Calculated properties

An O atom (bonded to 2 Ga and 1 Zn at 1.83 to 1.95 Å) in non-crystalline In–Ga–Zn oxide with [In]:[Ga]:[Zn] = 2:1:2 (defect-free, quenched sample 4) was studied in LAK on r2SCAN geometries (remark: such values missed their lab check; a learned potential made the glass), where its ¹⁷O QCC (C_Q) equals -4.22 MHz.
Within transition-state theory on PBEsol with r2SCAN+rVV10's prefactor, Co/Cu(100) (single adatom) (remark: the same calculation in r2SCAN+rVV10 missed its lab check on barriers) is found to have a per-path rate constant for hopping in the lowest-barrier direction at 25 °C of 0.58 s⁻¹, a per-path rate constant for hopping in the lowest-barrier direction at 100 °C of 220 s⁻¹, a per-path rate constant for hopping in the lowest-barrier direction at 250 °C of 190000 s⁻¹ and a per-path rate constant for hopping in the lowest-barrier direction at 400 °C of 7.9e+06 s⁻¹.
dissociative electron ionisation of an isolated AlHI molecule into AlH⁺, atomic iodine and 2 outgoing electrons was studied in CCSD(T)//ωB97X-D3(BJ) (remark: not checked against measurements), where its thermodynamic threshold (T = 0 K) equals 10.40 eV.
the reaction SiCl2F2* → SiClF2* + Cl* on Si-terminated PtSi(011) (axes b < a < c) was studied in harmonic transition-state theory on rev-vdW-DF2 (remark: this method missed its lab check on barriers), where its log10(k1/s⁻¹), forward step, T = 200 °C equals 7.2, its log10(k1/s⁻¹), forward step, T = 300 °C equals 8.1, its log10(k1/s⁻¹), forward step, T = 400 °C equals 8.7, its common logarithm of the rate constant of the back reaction in s⁻¹ per site, at 300 °C and unit coverages equals -3.3 and its common logarithm of the reaction probability per molecule striking the surface from the gas at 300 °C equals -5.5.
A Zn atom (neighbours O at 2.04, 2.06, 2.17 and 2.21 Å; H at 1.65 Å; nearest metal Zn at 2.96 Å; 1.65 Å from the defect) at interstitial H (charge -1; as H on metal; nearest metals Zn at 1.7 Å, Zn at 1.8 Å, In at 2.8 Å, Zn at 2.9 Å and Zn at 3.1 Å) in amorphous ternary oxide containing indium and zinc in a mole ratio of 1 to 1 was studied in r2SCAN meta-GGA (remark: such values missed their lab check; a learned potential made the glass; usually not the lowest form at this charge), where its ⁶⁷Zn quadrupole coupling constant (C_Q) equals -14.8 MHz and its η (EFG) equals 0.64.
the aqueous cleavage of the Si-F bond of Si(SiH3)3-F (a cluster model of silicon after a halogen's etch) by acid hydrolysis with H3O⁺ (1 further explicit water, etchant at 1 mol/L, direct path with no adduct) was studied in ωB97M-V/SMD//B3LYP-D4 (remark: this method missed its lab check; with so few waters the separated reactants lie too high, so the etchant seems too reactive), where its Gibbs energy change ΔG for forming the prereaction complex from the separated reactants at 25 °C equals 33.8 kJ mol⁻¹ and its G_rel of the product complex (25 °C, reference: infinitely separated reactants) equals 77.6 kJ mol⁻¹.
Within RPBE ΔSCF on r2SCAN+rVV10 geometries, a surface W atom (bonded to 10 W, and to O of the adsorbate; level with the adsorbate-free surface's top heavy atom; one of 2 alike) beside reacted CO2 (split into CO (on W) and O (on W)) on bare W(110) slab (coverage 0.88 per nm²) (remark: its lab check passed, but had no case like this; other products may be lower) is found to have a binding energy of the W 4f7/2 photoemission line (zero at the Fermi level, calibrated using one measured line) of 31.30 eV and a ΔBE(W 4f7/2) vs. the substrate peak of -0.09 eV.
F at the coincidence interface of Ir(111) with Ti(0001) (one solute atom per 1.02 nm², matched at 16:13 surface cells, rotated by 13.9°, Ti strained by 2.7% and 2.7%) was studied in r2SCAN meta-GGA (remark: this method missed its lab check; an idealized interface, with no sites tried inside the Ti; the interface's composition is only metastable; a lower structure may exist; a lower, rearranged form isn't counted; the conductor would break within itself first), where its Rice-Wang strengthening energy per solute atom (positive = strengthening, negative = embrittling), solute remaining on the Ti surface equals -1.94 eV and its solute-induced change in work of separation, with the solute on the Ti side after fracture equals -0.30 J m-2.
a rearranged form of bare monoclinic HfO2(001), after adsorbing 2.8 HCl per nm² (1.05 nm² cell) was studied in r2SCAN+rVV10 (remark: from a provisional projection), where its mean H-O ICOHP for added H bonded to 1 O equals -9.13 eV and its mean H-O bond order (ICOBI) for added H bonded to 1 O equals 0.73.
Within r2SCAN-D4//ωB97X-D3(BJ), the gas-phase dissociation Mo(NtBu)(NH2) → Mo(NH2) + NtBu (remark: not checked against measurements; a structure keeps a stray imaginary mode) is found to have a bond dissociation energy at 0 K of 4.57 eV.
an unsupported GaN(110) film (NaCl structure, Fm-3m, 3 cation layers) (bare) was studied in r2SCAN on r2SCAN+rVV10 geometries (remark: not checked against measurements; unsure, as the film's gap is nearly or fully closed in r2SCAN+rVV10), where its specific surface energy (mean of both faces) equals 2.37 J m-2, its total energy with respect to the bulk wurtzite structure (space group P63mc) equals 2167.3 meV per cation and its size of the vacuum-level shift from one face to the other equals 0.00 eV.
Within RPBE on r2SCAN geometries, vacancy-mediated migration of aluminum in NbC (Fm-3m) (on C's site, paired with a vacancy of C) (remark: the same calculation in r2SCAN missed its lab check; the ideal crystal is unstable in this method) is found to have an Ea for diffusion at constant cv of 1.95 eV.
CaRh6As4 (P-6m2) (r2SCAN structure) was studied in LAK, where its a-axis ρ₀λ figure of merit in the constant-mean-free-path approximation equals 19.1 ×10⁻¹⁶ Ω m², its ρ₀λ product along c (constant mean free path approximation) equals 18.6 ×10⁻¹⁶ Ω m² and its ρλ product (constant mean free path, from the direction-averaged conductivity) equals 19.0 ×10⁻¹⁶ Ω m².
A surface Si atom (bonded to 4 O, and to O of the adsorbate; 1.5 Å below the adsorbate-free surface's top heavy atom) beside intact adsorbed acetic acid on dried non-crystalline SiO2 with strained, surface-exposed Si and free OH at an areal density of 1.4 nm⁻² (coverage 0.69 per nm²) was studied in r2SCAN+rVV10 (remark: one small patch, and a learned potential made the glass; the surface is metastable, as it has a lower form; at best metastable, as a reacted form is lower), where its shortest Si-O bond distance equals 1.68 angstrom, its maximum bond distance r_max(Si–O) equals 1.88 angstrom and its d(Si–O_ads) equals 1.79 angstrom.
Y on As's site in monoclinic As2Se3 (P21/c) (on the 4e site with 3 Se neighbours at a mean 2.42 Å) was studied in DD-RSH-CAM (remark: this charge state isn't settled), where its nearest-neighbour Y–Se distance, charge state +2 equals 2.78 angstrom, its displacement of Y from the lattice site in charge state +2 equals 1.24 angstrom, its nearest-neighbour Y–Se distance, charge state 0 equals 2.78 angstrom, its displacement of Y from the lattice site in charge state 0 equals 0.72 angstrom, its nearest-neighbour Y–Se distance, charge state -2 equals 2.80 angstrom and its displacement of Y from the lattice site in charge state -2 equals 0.73 angstrom.
Manganese at an interstitial site (Mn(i)) in TaC (Fm-3m) was studied in optB86b-vdW on r2SCAN geometries, where its local magnetic moment on Mn equals 0.68 μ_B.